First-principles data

Crystal; Space group; Case; Method; Remark; Result
clean W(110); -; "(cyclopentadienyl)tris(dimethylamido)hafnium adsorbed on a full inhibitor layer of butylamine (bound by BuNH2 → C4H10N* + ½ H2; 6.1 per nm²), A = 1.48 nm² per cell"; transition-state theory on optB88-vdW//r²SCAN+rVV10; "not checked against measurements; with estimated vibrations"; "log10 of the rate constant of molecular desorption in s⁻¹ (150 °C) 10.8; log10 of the rate constant of molecular desorption in s⁻¹ (250 °C) 12.4"
MgAu2Ga; P63/mmc; -; RPBE + Boltzmann transport; the same calculation in r2SCAN missed its lab check; "phonon-limited resistivity at 673 K (along a) 20.0 μΩ cm; phonon-limited resistivity at 673 K (along c) 68.4 μΩ cm; phonon-limited resistivity at 673 K (averaged over directions) 26.2 μΩ cm"
N2H4 adsorbed on Rh(111) precovered with 1.3 acac per nm²; -; 1.57 nm² cell, acac: acetylacetonate; rev-vdW-DF2; this method missed its lab check on clean surfaces; adsorption energy (negative if bound) -1.79 eV
beta-trisilicon tetranitride; -; substitutional Y on the Si site (Y_Si), μ_tot(q = 0) = 1 μB, μ_tot(q = -1) = 0 μB; r²SCAN; this method missed its lab check; "transition level above valence band (0/-1) 0.20 eV; transition level below conduction band (0/-1) 4.79 eV"